First-principles data

Ta-W compound Ta5W (P-3m1, no. 164) by DFT-HSE06 -> lowest zone-centre optic mode frequency (negative when imaginary) 105.6 cm-1
cesium yttrium sulfide (CsYS2) (R-3m, no. 166) by r2SCAN+rVV10 -> ΔE_f -2.25 eV/atom
Ba-Mg-Ag-Zn compound BaMg2AgZn (I4mm, no. 107) by DFT (LDA) -> ΔE_f -0.18 eV/atom
In3Al2N2Sb3 (R3m, no. 160) by DFT-PBEsol -> theoretical E_gap 0.00 eV
Ti-Ru-Ga compound TiRuGa (Imma, no. 74) by PET-OMat-S (machine-learned potential) -> lowest zone-centre optic mode frequency (negative when imaginary) -111.0 cm-1
TaWMo2P4 (Amm2) by DFT-PBEsol -> density of states within about 0.2 eV of the Fermi energy 0.369 states/eV per atom, VRH shear modulus G 143.6 GPa, polycrystalline Young's modulus (Hill) 358.3 GPa, VRH Poisson's ratio 0.248, polycrystalline longitudinal sound velocity 6.625 km s⁻¹, polycrystalline transverse sound velocity 3.837 km s⁻¹
indium gallium aluminum arsenide (InGa2AlAs4) (Amm2, no. 38) by GLLB-SC -> theoretical lowest direct band-gap energy E_dir 0.918 eV
GaVO4 (I-4), at 2 GPa by DFT-HSE06 -> theoretical E_gap 5.07 eV
Li2Ga2S3Se (C2) by DFT-PBEsol -> static ε_r 8.1
In4SbN3 (Pm-3m, no. 221) by DFT-PBEsol (remark: without LO-TO splitting) -> highest phonon wavenumber at q = 0 (without LO–TO splitting) 311 cm-1
Ga2CS (P-4m2, no. 115) by SCAN -> volume per atom 16.0 Å^3/atom
Ag3Cd2BiO6 (C2/m), -1% biaxial strain in the (010) plane by mBEEF -> volume per atom 16.0 Å^3/atom